DFT results

Within HISS, fcc copper (uniaxial strain ε = -1% along [110]) is found to have a calculated energy gap of 0.0 eV. Experiment gives unstrained Cu (Fm-3m) a band gap of 0 eV (a metal, no gap).
HgGa$_4$P$_4$Te in R3m, No. 160 ((0001) in-plane biaxial strain of -3.6%) was studied in DFT-r2SCAN, where its strain perpendicular to the (0001) plane equals 2.050 %.